Computed values

O vacancy near the interface of SiO$_2$ on Si$_{0.25}$Ge$_{0.75}$(001) at its own lattice constant, 1.4 Å into the amorphous SiO2 from interface 1, total charge 0, reaction: Si-Si + H2 → Si-H + H-Si / r2SCAN (remark: one path at one site in one model; not checked against measurements) / E$_{TS}$ − E(site⁰) − E(H$_2$, gas) 2.58 eV
normal Si-O bond near the interface of a-Al$_2$O$_3$ on a-SiO$_2$, 0.4 Å into the amorphous Al2O3 from interface 1, total charge 0, reaction: Si-O + H2 → Si-H + H-O / HISS (remark: one path at one site in one model; more than one step, with one saddle converged; not checked against measurements) / E$_{TS}$ − E(site⁰) − E(H$_2$, gas) 3.25 eV